Calculations on BaPbTi2O6 (space group Fm-3m) (at 12 GPa) with PET-MAD-S 1.6 (machine-learned potential) yield a cell volume per atom of 11.7 A^3/atom.